ReO3-type CaHfF$_{6}$
functional: r2SCAN meta-GGA
crystallographic density D$_{x}$: 3.60 g/cc
decomposition energy (negative if stable): 28 meV atom⁻¹
cohesive energy: 5.86 eV/atom

hexagonal scandium zirconium nitride (ScZrN) (P$\bar{6}$m2, #187)
functional: r2SCAN meta-GGA
ratio of the two largest principal plasma energies (smaller/larger): 1
fraction of incident solar radiation absorbed by a flat surface: 47 %
light transmittance τ$_{v}$ of a layer of thickness 10 nm under daylight illumination: 28 %
LSPR quality factor −ε′/ε″ (λ = 633 nm): 0.00
reflectance at 633 nm: 50 %
variation of reflectance R with polarisation at 633 nm: 7 points

monoclinic ordered ZrSe$_{0.5}$S$_{2.5}$ (Pm, #6)
functional: r²SCAN+rVV10
ΔH$_{f}$: -1.38 eV/atom

Ba2SiO4 (Pnma)
functional: r2SCAN meta-GGA
ΔH$_{f}$: -3.16 eV/atom
experimental value: formation enthalpy = -544.8 kcal/mol

Ta2Be (I4/mcm), (301) surface
functional: r2SCAN meta-GGA
electron work function: 4.00 eV

In2S3 (R-3c)
functional: Boltzmann equation in r²SCAN+rVV10
ratio of coherence conductivity κ$_{c}$ to total lattice thermal conductivity κ$_{L}$ at room temperature (BTE with the r2SCAN functional): 5.54 %
r2SCAN Boltzmann-transport lattice thermal conductivity anisotropy (highest/lowest direction) at room temperature: 1.25
minimum principal component of κ$_{ph}$(300 K) from the BTE at the r²SCAN level: 3.79 W/(m·K)
mean relative spectral width of the phonon modes at room temperature from Boltzmann transport theory at the r²SCAN level: 2.78 %
lattice thermal conductivity (κ$_{xx}$ + κ$_{yy}$ + κ$_{zz}$)/3 at room temperature (r2SCAN, BTE): 4.10 W/(m·K)

trigonal La-Ga-Sn compound LaGaSn (P3m1, #156)
functional: r²SCAN+rVV10
magnetization M: 0.00 Bohr magnetons per atom

orthorhombic Ti-Cu-Ga compound Ti$_{3}$Cu$_{4}$Ga$_{4}$ (Immm, #71)
functional: r2SCAN meta-GGA
magnetization M: 0.00 Bohr magnetons per atom